DFT results

Formula, Symmetry, System, Functional, Computed band gap [eV]
Au2 F3 I3 K2, No. 42, -, HSE, 0.78
ordered TaWS3.5Se0.5, No. 156, -, GGA-PBE, 0.00
As1 Nb3 P2, No. 8, "Cm chemical order, 50% hetero-pairs", LAK, 0.00
ordered W0.75Mo0.25Se1.25Te0.75, No. 6, -, PBE+D3(BJ), 0.73